DFT results

formula & space group & system & theory & direction-averaged in-plane stress σip (positive for tension) [GPa] \\
\hline
AgPtAu6 & I4/mmm & +2.25% biaxial strain in the (110) plane & PBEsol & 3.658 \\
CaSb & P6_3/mmc & +4.5% biaxial strain in the (0001) plane & HSE06 & 3.459 \\